PBE predicts that monoclinic Sc4AlN5 (C2/m) (+1.5% (010) biaxial strain) has a mean atomic volume of 11.2 Å3/atom. GW (G0W0 from PBE) predicts that AgI (F-43m) (-1.5% biaxial strain in the (001) plane) has a calculated band gap of 2.30 eV. In experiments on unstrained AgI (zincblende, F-43m), the band gap is 2.8 eV.